We ran HSE06 hybrid DFT on an interstitial titanium atom in monoclinic HfO₂ (net spin moment: 1 μB for charge -1, 0 μB for charge -2) (remark: such values missed their lab check) and found that its relaxation energy in charge state -1, from the equilibrium geometry of charge state -2 is 0.69 eV, its HR factor, q = -1, starting at the q = -2 geometry is 21, its effective phonon energy at charge -1, -1/-2 configuration coordinate is 23 meV, its relaxation energy in charge state -2, from the equilibrium geometry of charge state -1 is 0.66 eV, its HR factor, q = -2, starting at the q = -1 geometry is 20 and its effective phonon energy at charge -2, -1/-2 configuration coordinate is 23 meV.

When an O atom (bonded to 2 In and 1 Zn; to 3 In and 1 Zn without the defect; 2.83 Å from the defect) at interstitial H (charge +1; as a hydroxyl; nearest metals Zn at 2.4 Å, In at 2.7 Å, In at 2.7 Å, In at 2.7 Å and Ga at 3.4 Å) in amorphous In-Ga-Zn-O (In:Ga:Zn = 3:1:2) is calculated with r2SCAN meta-GGA (remark: not checked against measurements; a learned potential made the glass; without the cell's charged background, about 0.2 eV higher per unit of positive charge; with the core hole its sign may differ), the initial-state O 1s core-level binding energy shift relative to the O average in the defect-free film is -0.62 eV and the O 1s BE shift (initial state only, same atom, defective minus pristine) is 0.08 eV.

We ran rev-vdW-DF2 on N absorbed interstitially just under the (111) surface of Rh (N adlayer at 5.3 at./nm² (3 at./cell), most weakly held atom buried at its energetically preferred site 2.15–4.3 Å down, rest of the layer still on the surface) and found that its z(N) − z(top atoms of clean surface) is -3.19 Å, its distance from the nitrogen atom to its nearest rhodium neighbor is 1.99 Å, its distance d_N–N to the nearest neighbouring N of the overlayer is 4.67 Å and its partial charge on N from Bader analysis is -0.82 e.

We ran PBEsol ΔSCF on r2SCAN+rVV10 geometries on a surface Ru atom (bonded to 9 Ru, and to W of the adsorbate; level with the adsorbate-free surface's top heavy atom; one of 2 alike) beside the adsorbed product of the step W(CO)5* → W(CO)4* + CO* (earlier: W(CO)6 dissociates at its bond to CO) on clean (0001) surface of ruthenium (surface concentration Γ = 0.99 nm⁻²) (remark: its lab check passed, but had no case like this; the product may have lower forms) and found that its Ru 3d5/2 binding energy (referenced to the Fermi level, calibrated to one measured line) is 279.61 eV and its EB(Ru 3d5/2) − EB(substrate Ru 3d5/2) is -0.38 eV.

We ran HSE06-D3(BJ)//r2SCAN+rVV10 on the reaction Sc (adatom) + Ga (top layer) → Sc (top layer) + Ga (adatom) (an adatom's exchange into the top layer) on clean (11-20) face of GaN (slab model with a 1.14 nm² lateral cell) (remark: not checked against measurements) and found that its activation energy referenced to an intermediate is 0.16 eV and its reverse barrier is 2.03 eV.

We ran B3LYP-D4/C-PCM on Si-O bond breaking by HF(aq) in SiO₂ modeled as a Si(OSiH₃)(OH)₂-OSiH₃ cluster (1 further explicit water, etchant at 1 mol/L, associative path) (remark: this method missed its lab check) and found that its Gibbs free energy rise ΔG (25 °C, between the two barrier-defining points of ωB97M-V) is 93.5 kJ mol⁻¹.

We ran LAK on r2SCAN geometries on an O atom (bonded to 3 In; 2.70 Å from the defect) at an O vacancy (charge 0; the missing O was bonded to 3 In; nearest metals In at 1.9 Å, In at 2.5 Å, In at 2.5 Å, In at 3.1 Å and In at 3.3 Å) in amorphous In-Zn-O with In:Zn = 5:1 (remark: such values missed their lab check; a learned potential made the glass; it may ionize in a larger cell) and found that its ¹⁷O C_Q is 3.58 MHz.

When the reaction cyclo[CH(SiH3)CHCHCHCH]* → cyclo[CH(SiH2)CHCHCHCH]* + H* on Si-terminated C49-TiSi2(021) (axes a < c < b) is calculated with r2SCAN+rVV10//rev-vdW-DF2 (remark: not checked against measurements), the reaction energy E_rxn, non-interacting separate adsorbates is -0.09 eV.

When gaseous OsO3F2 (name: difluorotrioxoosmium) is calculated with r2SCAN-D4//ωB97X-D3(BJ) (remark: not checked against measurements), the vertical electron affinity (VEA) is 3.35 eV and the adiabatic electron affinity is 3.71 eV.

When dicobalt hexacarbonyl tert-butylacetylene adsorbed on 4H-SiC(0001), with one OH on each top Si atom (coverage 0.56 per nm², intact) is calculated with RPBE-D3//r2SCAN+rVV10 (remark: not checked against measurements; an idealized termination), the adsorption energy E_ads (negative = exothermic) is -0.77 eV.

When an O atom (bonded to 3 In and 1 Zn at 2.06 to 2.36 Å) in amorphous In-Ga-Zn-O (In:Ga:Zn = 10:1:1) (non-defective cell, melt-quench realization 3) is calculated with HSE06 on r2SCAN geometries (remark: such values missed their lab check; a learned potential made the glass), the ¹⁷O C_Q is -2.57 MHz.

We ran rev-vdW-DF2 on gaseous Al(NMe3)2Cl2H (from the crystal with space group Pnma, 4 formula units per primitive cell) and found that its dipole moment magnitude is 2.28 D, its mean Al–Cl bond distance is 2.196 Å and its mean Al–N bond distance is 2.184 Å.

When the reaction Ta(NH)Cl2* → TaCl2* + NH* on N-terminated ε-TaN(10-11) is calculated with rev-vdW-DF2 (remark: this method puts whole depositions too far uphill), the reaction energy E_rxn, non-interacting separate adsorbates is 0.43 eV.

We ran transition-state theory on HSE06-D3(BJ)//r2SCAN+rVV10 on the reaction O-[C5H13O2Si]* + MoO2Cl2 → O-MoO2Cl* + [C5H13O2Si]Cl at a full inhibitor layer of trimethoxy(propyl)silane (bound by Si(nPr)(OMe)3 + H* → SiC5H13O2* + CH4O; 1.6 per nm²), less one molecule per cell, on a-Ta₂O₅ (4.7 OH/nm²) (1.27 nm² supercell, gas pressure 10 Pa) (remark: not checked against measurements; an unconfirmed saddle; one patch of a glass that a learned potential made; the separated products may be too high; the slab has a lower form; with estimated vibrations) and found that its log₁₀ of the net reaction rate per surface site (s⁻¹) at 250 °C, side reactions ignored is -8.4, its log₁₀ of the net reaction rate per surface site (s⁻¹) at 400 °C, side reactions ignored is -6.7 and its log₁₀ of the net reaction rate per surface site (s⁻¹) at 550 °C, side reactions ignored is -5.6.

We ran r2SCAN ΔSCF on r2SCAN+rVV10 geometries on a surface W atom (bonded to H and 10 W, and to C of the adsorbate; level with the adsorbate-free surface's top heavy atom) beside reacted thiophene (split into C4H4 (on W) and S (on W)) on clean (110) surface of tungsten (surface concentration Γ = 0.88 nm⁻²) (remark: its lab check passed, but had no case like this; other products may be lower) and found that its W 4f7/2 binding energy (referenced to the Fermi level, calibrated to one measured line) is 31.26 eV, its EB(W 4f7/2) − EB(substrate W 4f7/2) is -0.13 eV, its initial-state contribution to the W 4f7/2 core-level shift relative to the substrate peak is 0.01 eV and its final-state (screening) contribution to the W 4f7/2 binding energy shift from the substrate line is -0.14 eV.

We ran HSE06 on r2SCAN geometries on F-43m InAs with [Si_As] = 1.1×10²¹ cm⁻³ (6.25% of As sites) (neutral dopant repeated periodically, cell clamped at the dopant-free r2SCAN+rVV10 lattice, SO coupling ignored) (remark: not checked against measurements) and found that its dopant-induced VB edge shift (host-core reference) is 0.171 eV, its retained spectral weight at the valence band maximum (VBM) is 95 %, its silicon character of the valence band edge is 6.3 %, its conduction-band shift ΔEc relative to the undoped crystal, aligned at the host cores is 0.180 eV, its remaining spectral weight at the bottom of the conduction band is 98 % and its Si share of the CB edge is 2.7 %.

We ran r2SCAN on r2SCAN+rVV10 geometries on one H2 molecule in normal-density amorphous SiO₂ generated by bond switching (remark: not checked against measurements; the glass is a bond-switching model) and found that its E_sol (most stable site, vs. free gas, < 0 if bound, median of 5 cells) is -0.04 eV.

We ran ωB97M-V//ωB97X-D3(BJ) on the gas-phase dissociative ionization e⁻ + ZnCl(OiPr) → Zn(OiPr) + Cl⁺ + 2 e⁻ (remark: not checked against measurements) and found that its 0 K thermochemical threshold energy is 17.49 eV.

When a near-interface N vacancy in SiO₂/Si₃N₄ (3.6 Å from interface 2 in a-Si₃N₄, coordinated by 3 Si) is calculated with HSE06 hybrid DFT (remark: one site in one model; the glass itself may hold the carrier; this method missed its lab check), the E(-1/-2) − EV, with EV of amorphous Si₃N₄ is 3.79 eV, the EC − Et (-1/-2, a-Si₃N₄) is 0.66 eV, the E(-1/-2) − EV, with EV of amorphous SiO₂ is 6.12 eV and the EC − Et (-1/-2, a-SiO₂) is 1.35 eV.

We ran ωB97M-V/SMD//B3LYP-D4 with no outer waters on the monocation [BiCl₂(H₂O)₆]⁺ in water solution (dodecahedral, S = 0) and found that its bond order between bismuth and chlorine from Wiberg analysis is 0.58, its smallest Wiberg bond order among the Bi–OH2 bonds is 0.13 and its maximum Bi–OH₂ Wiberg bond index is 0.21.

When an O atom (bonded to 3 In; 3.26 Å from the defect) at an O vacancy holding one H (charge +1; as H on metal; the missing O was bonded to 4 In; nearest metals In at 2.2 Å, In at 2.3 Å, In at 2.5 Å, In at 2.5 Å and Ga at 3.5 Å) in amorphous InGaZnO4 of low density (5.53 g/cm³) is calculated with r2SCAN meta-GGA (remark: not checked against measurements; a learned potential made the glass; without the cell's charged background, about 0.2 eV higher per unit of positive charge; with the core hole its sign may differ), the initial-state O 1s core-level binding energy shift relative to the O average in the defect-free film is -0.15 eV and the O 1s BE shift (initial state only, same atom, defective minus pristine) is 0.14 eV.

We ran rev-vdW-DF2 on the reaction CH3C(CH2)O* → CH3C(CH)O* + H* on Mo(110) (remark: this method missed its lab check) and found that its activation energy from the adsorbed reactant is 0.44 eV.

When the gas-phase DI channel e⁻ + SbHBr → 2e⁻ + SbBr⁺ + H is calculated with PBE0-D3(BJ)//ωB97X-D3(BJ) (remark: not checked against measurements), the 0 K thermochemical threshold energy is 10.69 eV.

We ran ωB97M-V/SMD//B3LYP-D4 on Si-N bond breaking in silicon oxynitride (modeled by the cluster Si(NHSiH₃)(OSiH₃)(OH)-NHSiH₃) by H2O with assistance from H₃PO₄ in aqueous solution (3 additional explicit water molecules, 1 M etchant, associative mechanism) (remark: this method missed its lab check; ωB97M-V's Si-N barriers are far below those from measured etch rates) and found that its Gibbs free energy barrier at 25 °C (largest rise from the reactants or any preceding minimum) is 51.2 kJ mol⁻¹, its log10(k_Eyring/s⁻¹) per bond at 25 °C with 1 mol/L etchant is 3.8 and its log k2 (Eyring, per bond, k2 in M⁻¹ s⁻¹, 25 °C, infinite dilution) is 3.8.